PBEsol gives the Co3Ag2Al(100) surface (space group C2/m, No. 12) (12.2 Å thin film) a density of states within about 0.2 eV of the Fermi level of 0.952 states/eV per atom, a spin polarisation near the Fermi level of -61.72 % and a largest spin moment on one atom of 1.692 μB.
PBEsol predicts that the (110) surface of TiPt (space group P4/mmm) (17.7 Å film) has a density of states within about 0.2 eV of the Fermi level of 1.175 states/eV per atom.
PBEsol gives Ru a density of states within about 0.2 eV of the Fermi level of 0.791 states/eV per atom and a mean Fermi velocity of 6.592 10⁵ m/s.
HSE06 predicts that rock-salt InAs (space group Fm-3m) has a density of states within about 0.2 eV of the Fermi level of 0.494 states/eV per atom and a mean Fermi velocity of 8.721 10⁵ m/s.
PBEsol predicts that the Ta3MoN4(110) surface (space group P2/m, No. 10) (12.5 Å thin film) has a density of states within about 0.2 eV of the Fermi level of 0.410 states/eV per atom.
HSE06 predicts that the YNi2Zn4(101) surface (space group I4/mmm, No. 139) (11.7 Å thin film) has a density of states within about 0.2 eV of the Fermi level of 0.439 states/eV per atom.
HSE06 predicts that the orthorhombic Cr2B(010) surface (5.5 Å thin film) has a density of states within about 0.2 eV of the Fermi level of 0.383 states/eV per atom.
PBEsol gives the alpha-Sr2VO4(001) surface (space group I4/mmm, No. 139) (6.3 Å thin film) a density of states within about 0.2 eV of the Fermi level of 0.402 states/eV per atom and a spin polarisation near the Fermi level of 85.04 %.
PBEsol predicts that the Ca4Pd2N(100) surface (space group I4/mmm, No. 139) (4.7 Å thin film) has a density of states within about 0.2 eV of the Fermi level of 0.453 states/eV per atom.
vdW-DF2 predicts that a 2D sheet of Nb4GeSe8 (space group C2/m, No. 12) (2 monolayers) has a density of states within about 0.2 eV of the Fermi level of 0.592 states/eV per atom.
r2SCAN predicts that the Mg4YAg(001) surface (space group Pmma, No. 51) (7.6 Å thin film) has a density of states within about 0.2 eV of the Fermi level of 0.835 states/eV per atom.
r2SCAN gives Mg2PtAl (space group P6_3/mmc, No. 194) a density of states within about 0.2 eV of the Fermi level of 0.273 states/eV per atom.
HSE06 predicts that the Y3ScAg2(110) surface (space group P4/mmm, No. 123) (5.0 Å thin film) has a density of states within about 0.2 eV of the Fermi level of 0.846 states/eV per atom.
r2SCAN+SOC predicts that the Pd2CuIn4(10-11) surface (space group R-3m, No. 166) (3.6 Å thin film) (remark: doubtful) has a density of states within about 0.2 eV of the Fermi level of 0.480 states/eV per atom.
r2SCAN gives the HfNb2Sb(001) surface (space group Cmcm, No. 63) (5.3 Å thin film) a density of states within about 0.2 eV of the Fermi level of 0.926 states/eV per atom.
HSE06 gives NiAgZn4 (space group C2/m, No. 12) a density of states within about 0.2 eV of the Fermi level of 0.223 states/eV per atom.